Computed values

crystal  system  theory  remark  result
aqueous cleavage of the Si-O bond of SiF3-OAs(OH)2 (a cluster model of arsenic-doped oxide) by water  model with 3 extra explicit waters, reacting associatively in pure water  LC-ωPBE-D3(BJ)/SMD//B3LYP-D4  this method missed its lab check; in ωB97M-V/SMD it lies below a neighboring minimum, so is no barrier from that side  Gibbs energy of the second transition state relative to the separated reactants (H transfer, 25 °C) 8.0 kJ/mol; Gibbs energy of the third transition state relative to the separated reactants (H transfer, 25 °C) 13.8 kJ/mol
the aqueous cleavage of the Si-O bond of SiF3-OSi(OH)3 (a cluster model of SiO2) by water (helped by F⁻)  3 further explicit waters, etchant at 1 mol/L, associative path  ωB97M-V/SMD//B3LYP-D4  this method missed its lab check; the vibrations don't confirm a saddle  Gibbs energy of the second transition state relative to the separated reactants (Si-O breaks and H transfer, 25 °C) 18.2 kJ/mol
aqueous reaction Si(OH)3-NHSiH3 + F⁻ (Si–N cleavage, SiN_x cluster model)  1 further explicit water, etchant at 1 mol/L, associative path  DLPNO-CCSD(T)/CBS//B3LYP-D4 plus ωB97M-V/SMD solvation  this method missed its lab check; in ωB97M-V/SMD it lies below a neighboring minimum, so is no barrier from that side; with so few waters the separated reactants lie too high, so the etchant seems too reactive  Gibbs energy of the second transition state relative to the separated reactants (H transfer, 25 °C) 31.7 kJ/mol; Gibbs energy of the third transition state relative to the separated reactants (Si-N breaks and H transfer, 25 °C) 30.5 kJ/mol
aqueous reaction of water with the GaAs model cluster Ga(OH)2(H2O)-AsH2 that breaks the Ga–As bond  hydrolytic cleavage in neat water with 6 additional explicit waters  PBE0-D3(BJ)/SMD//B3LYP-D4  this method missed its lab check; in ωB97M-V/SMD it lies below a neighboring minimum, so is no barrier from that side; includes the metal's uptake of water; the metal may hold too few waters  Gibbs energy of the second transition state relative to the separated reactants (Ga-As breaks, 25 °C) 7.0 kJ/mol
Si–O bond cleavage by aqueous HF2⁻ in the low-k organosilicate cluster model Si(CH3)(OH)2-OSi(OH)3  explicit solvation by 3 further H2O, 1 mol dm⁻³ etchant, by an associative mechanism  LC-ωPBE-D3(BJ)/SMD//B3LYP-D4  this method missed its lab check; in ωB97M-V/SMD it lies below a neighboring minimum, so is no barrier from that side  Gibbs energy of the second transition state relative to the separated reactants (H transfer, 25 °C) 49.8 kJ/mol
aqueous cleavage of the Si-O bond of SiF2-O in the ring SiF2O(SiH2O)4 (a cluster model of SiO2) by water  model with 3 extra explicit waters, reacting associatively in pure water  ωB97M-V/SMD//B3LYP-D4  this method missed its lab check; in ωB97M-V/SMD it lies below a neighboring minimum, so is no barrier from that side  Gibbs energy of the second transition state relative to the separated reactants (H transfer, 25 °C) 16.7 kJ/mol; Gibbs energy of the third transition state relative to the separated reactants (H transfer, 25 °C) 37.7 kJ/mol; Gibbs energy of the fourth transition state relative to the separated reactants (Si-O breaks, 25 °C) 39.8 kJ/mol
Si–N bond-breaking reaction between HF2⁻ and Si(NH2)2-NH in the Si3N4 model ring Si(NH2)2NH(SiH2NH)2 under aqueous conditions  explicit solvation by 3 further H2O, 1 mol dm⁻³ etchant, by an associative mechanism  PBE0-D3(BJ)/SMD//B3LYP-D4  this method missed its lab check; in ωB97M-V/SMD it lies below a neighboring minimum, so is no barrier from that side  Gibbs energy of the second transition state relative to the separated reactants (H transfer, 25 °C) 35.5 kJ/mol; Gibbs energy of the third transition state relative to the separated reactants (H transfer, 25 °C) 37.3 kJ/mol
aqueous cleavage of the Si-O bond of Si(OH)2-O in the ring Si(OH)2O(SiH2O) (a cluster model of strained SiO2) by water (helped by H3PO4)  explicit solvation by 3 further H2O, 1 mol dm⁻³ etchant, by an associative mechanism  ωB97M-V/SMD//B3LYP-D4  this method missed its lab check; in ωB97M-V/SMD it lies below a neighboring minimum, so is no barrier from that side  Gibbs energy of the second transition state relative to the separated reactants (Si-O breaks and 3 H transfers, 25 °C) 19.7 kJ/mol
aqueous-phase rupture of the Hf–N linkage in Hf(OH)3-NHHf(OH)3, a molecular model of surface-oxidised hafnium nitride, by H2O2 whose O–O bond stays unbroken  3 added explicit waters, c(etchant) = 1 mol/L, via initial addition of the new group to the metal  PBE0-D3(BJ)/SMD//B3LYP-D4  this method missed its lab check; in ωB97M-V/SMD it lies below a neighboring minimum, so is no barrier from that side; includes the metal's uptake of water; the metal may hold too few waters; forms with a further bridge, which can be much lower, were left out  Gibbs energy of the second transition state relative to the separated reactants (Hf-O forms and H transfer, 25 °C) -153.5 kJ/mol
the aqueous cleavage of the Si-N bond of Si(NH2)F2-N(SiH3)2 (a cluster model of silicon nitride) by acid hydrolysis with H3O⁺  3 further explicit waters, etchant at 1 mol/L, associative path  ωB97M-V/SMD//B3LYP-D4  this method missed its lab check; in ωB97M-V/SMD it lies below a neighboring minimum, so is no barrier from that side  Gibbs energy of the second transition state relative to the separated reactants (H transfer, 25 °C) -3.6 kJ/mol
Si–Si bond cleavage in the SiGe cluster model Si(GeH3)(SiH3)(OH)-SiH3 by HF2⁻ in aqueous solution  explicit solvation by 3 further H2O, 1 mol dm⁻³ etchant, by an associative mechanism  LC-ωPBE-D3(BJ)/SMD//B3LYP-D4  this method missed its lab check; no saddle was found, so a constrained structure stands in for it  Gibbs energy of the second transition state relative to the separated reactants (Si-Si breaks, 25 °C) 93.2 kJ/mol
Si(NHSiH3)3-NH2 + H2O reaction in aqueous solution (Si–N cleavage, silicon nitride cluster model)  model with 3 extra explicit waters, reacting associatively in pure water  r2SCAN-D4/SMD//B3LYP-D4  this method missed its lab check; in ωB97M-V/SMD it lies below a neighboring minimum, so is no barrier from that side  Gibbs energy of the second transition state relative to the separated reactants (Si-N breaks, 25 °C) -1.2 kJ/mol